Within SOGGA, Ba2LaRuS6 (Fm-3m) (remark: not the ground state; doubtful: it includes the strain energy of another functional's geometry) is found to have a formation energy per atom of -1.28 eV/atom. Pt4Pd4Bi (I4/mmm) was studied in MACE-MPA-0 (machine-learned potential), where its formation energy per atom equals -0.12 eV/atom. Within LDA, Ti6Pb2O (P-3m1) (remark: doubtful: it includes the strain energy of another functional's geometry) is found to have a formation energy per atom of -0.83 eV/atom. NiCuSb2 (P-3m1) was studied in MACE-MPA-0 (machine-learned potential), where its formation energy per atom equals -0.14 eV/atom. Within PET-MAD-S 1.6 (machine-learned potential), In6Bi2SbSe3 (C2/m) is found to have a formation energy per atom of -0.31 eV/atom. Within LDA, NaTlO2 (I4_1/amd) (remark: doubtful: it includes the strain energy of another functional's geometry) is found to have a formation energy per atom of -1.36 eV/atom. SrRuRhSi2 (I-4m2) was studied in PET-MAD-S 1.6 (machine-learned potential), where its formation energy per atom equals -0.88 eV/atom. Within rev-vdW-DF2, Bi8Se5STe6 (Pm) is found to have a formation energy per atom of -0.33 eV/atom. Within r2SCAN, CoPdNi2 (P-6m2) (remark: doubtful: it includes the strain energy of another functional's geometry) is found to have a formation energy per atom of 0.07 eV/atom. Lu6Al2N (Fm-3m) was studied in r2SCAN, where its formation energy per atom equals -0.64 eV/atom. Within mBEEF, Sc2Ni2Se7 (Fd-3m) (remark: doubtful: it includes the strain energy of another functional's geometry) is found to have a formation energy per atom of -0.83 eV/atom. Within r2SCAN, VTaGe (P-62m) is found to have a formation energy per atom of -0.43 eV/atom. Within LDA, VTeI (P2_1/m) (remark: doubtful: it includes the strain energy of another functional's geometry) is found to have a formation energy per atom of -0.49 eV/atom. La4Cd2Zn2Sb3PO4 (Fmm2) was studied in r2SCAN (remark: doubtful: it includes the strain energy of another functional's geometry), where its formation energy per atom equals -1.95 eV/atom. Within rev-vdW-DF2, Bi2Se2Te (Immm) (remark: doubtful: it includes the strain energy of another functional's geometry) is found to have a formation energy per atom of -0.22 eV/atom. Experimentally, Bi2Se2Te (R-3m) has a formation enthalpy of -128 kJ/mol. Within r2SCAN, BaSrCaPbSe4 (P2/m) is found to have a formation energy per atom of -1.90 eV/atom. Within r²SCAN+rVV10, stannous sulfide (SnS) (Cmc2_1) is found to have a formation energy per atom of -0.57 eV/atom. When SnS (Pnma) is measured, the formation enthalpy is -101.8 kJ/mol (298 K). Within PET-OMat-S (machine-learned potential), Hf4SnC2Se (P-6m2) is found to have a formation energy per atom of -1.00 eV/atom. HfTiPt2Se8 (C2) was studied in PBEsol (remark: doubtful: it includes the strain energy of another functional's geometry), where its formation energy per atom equals -0.75 eV/atom. Within mBEEF, UPtSn (P-62m) (remark: doubtful: it includes the strain energy of another functional's geometry) is found to have a formation energy per atom of -0.52 eV/atom. monoclinic zirconium(IV) oxide (P2_1/c) was studied in PBEsol, where its formation energy per atom equals -3.57 eV/atom. Experimentally, it has a formation enthalpy of -258.2 kcal/mol (baddeleyite). BaSr2Mg2In2 (R-3m) was studied in HSE06 (remark: doubtful: it includes the strain energy of another functional's geometry), where its formation energy per atom equals -0.32 eV/atom. Within MACE-MPA-0+D3(BJ) (machine-learned potential), CaMgTeSO8 (P3m1) is found to have a formation energy per atom of -1.96 eV/atom. Sn3SbBi3 (P-1) was studied in TM (remark: doubtful: it includes the strain energy of another functional's geometry), where its formation energy per atom equals 0.01 eV/atom. Within r²SCAN+SOC, Cs2Rh2Se3S (Cm) (remark: doubtful: it includes the strain energy of another functional's geometry) is found to have a formation energy per atom of -0.83 eV/atom. Mg2Cd2HgSeTe4 (Cm) was studied in LAK (remark: doubtful: it includes the strain energy of another functional's geometry), where its formation energy per atom equals -0.66 eV/atom. A sheet of AlPSe3 (R3) (1 layer) was studied in r²SCAN+D3(BJ), where its formation energy per atom equals -0.39 eV/atom. Within r²SCAN+SOC, LaZnRhGe2 (I-4m2) is found to have a formation energy per atom of -0.73 eV/atom. Within r²SCAN+D3(BJ)+SOC, Bi2Sb2S3Te3 (Pm) is found to have a formation energy per atom of -0.22 eV/atom. Within PET-OMat-S (machine-learned potential), Ti2Co3NiSi4 (C222) is found to have a formation energy per atom of -0.62 eV/atom. TaV5Ni2 (P-4m2) was studied in SOGGA, where its formation energy per atom equals -0.13 eV/atom. Within r²SCAN+SOC, BaIrPdIn2 (P4/nmm) (remark: doubtful: it includes the strain energy of another functional's geometry) is found to have a formation energy per atom of -0.50 eV/atom.